Computed values

| formula | symmetry | system | functional | bond distance r_B–As (bond with the largest elongation, ε_biaxial = 0%) [Å] | bond distance r_B–As (bond with the largest elongation, ε_biaxial = 0.8%) [Å] | bond distance r_B–As (bond with the largest elongation, ε_biaxial = 2%) [Å] | bond distance r_B–As (bond with the largest elongation, ε_biaxial = 4%) [Å] | bond distance r_B–As (bond with the largest elongation, ε_biaxial = 6%) [Å] | bond distance r_B–As (bond with the largest elongation, ε_biaxial = 8%) [Å] |
|---|---|---|---|---|---|---|---|---|---|
| boron arsenide | F-43m | isotropic in-plane tensile strain, (110) orientation, out-of-plane lattice spacing optimized | DFT (r2SCAN) | 2.072 | 2.087 | 2.109 | 2.148 | 2.190 | 2.233 |